DFT results

HSE06 on r2SCAN geometries predicts that an O atom (bonded to 2 Ga and 1 Zn; 3.82 Å from the defect) at an O vacancy holding two H (charge 0; as two H on metals; the missing O was bonded to 3 Ga; nearest metals Ga at 1.8 Å, Ga at 2.1 Å, Ga at 2.2 Å, Ga at 3.1 Å and Zn at 3.4 Å) in non-crystalline Ga-Zn oxide of metal composition Ga:Zn = 5:1 (remark: such values missed their lab check; a learned potential made the glass) has a quadrupole coupling C_Q of ¹⁷O of 5.91 MHz.
HSE06-D3(BJ)//r2SCAN+rVV10 gives the etch step (*N)2(*NH)SiCl + HF(g) + NH3(g) → (*N)2SiClF + *NH2 + NH3(g) (HF breaking the Si-N back bond (to *NH), with NH3 as the proton's relay) on β-Si₃N₄(0001) at surface densities of 6.0 Cl nm⁻² and 6.0 NH nm⁻² (in-plane cell area of 1.50 nm²) (remark: one edge is a state of the slab's back) a calculated gap of the thin slab with its surface states (before the step) of 4.97 eV, a highest occupied level of the slab (before the step, relative to vacuum) of -7.06 eV and a lowest unoccupied level of the slab (before the step, relative to vacuum) of -2.09 eV.